PBEsol ΔSCF on r2SCAN geometries gives the (Ga_{As}–Mg_{Ga}) defect complex in cubic GaAs (charge -1, atom: As with 3 Ga at 2.43 to 2.44 Å and 1 Mg at 2.52 Å, 2.5 Å from the defect) (remark: such values missed their lab check; one k-point can split like atoms by about 0.3 eV) a core-level As 3d binding-energy shift (relative to the perfect crystal) of -0.52 eV.